DFT results

| formula | space group | method | mean distance from the Co site to its 6 nearest neighbours [Å] |
|---|---|---|---|
| H2PbCo2As2O10 | No. 12 | PBE | 1.931 |